DFT results

r2SCAN+rVV10 run on otherwise H-covered Ge(001) with a (2×1) reconstruction, reaction SiH3Cl(g) → SiH3* + Cl* (dissociative adsorption) at the two atoms of one dimer (bare Ge and bare Ge), periodic surface cell, 2.56 nm² finished: R(Si-Ge) in the transition-state geometry, new bond = 2.82 Å, R(Cl-Ge) in the transition-state geometry, new bond = 2.44 Å, TS bond length of the Si–Cl bond that is cleaved = 2.30 Å, lower-bound estimate of the transition structure's imaginary frequency = 158 1/cm